Computed values

amorphous InGaZnO4 of low density (5.24 g/cm³), Zn atom (bonded to 4 O; 3.94 Å from the defect) at interstitial H (charge -1; as a hydroxyl; nearest metals Zn at 2.5 Å, Ga at 2.7 Å, In at 2.9 Å, Ga at 3.3 Å and Ga at 3.6 Å) by LAK on r²SCAN geometries (remark: such values missed their lab check; a learned potential made the glass; metals trap two of the electrons, and in HSE06 such forms are almost never as stable as charge +1; includes a lasting rearrangement of the glass) -> zinc-67 quadrupolar coupling C_Q 45.3 MHz
near-interface O vacancy in HfO2/Si(001), 2.7 Å into the amorphous HfO2 from interface 1, the upper (001) face of Si against HfO2, at a site bonded to 3 Hf by HSE06 (remark: one site in one model; this method missed its lab check) -> isotropic Hf-177 hyperfine coupling constant of the atom with the largest spin density, charge state +1 186.8 MHz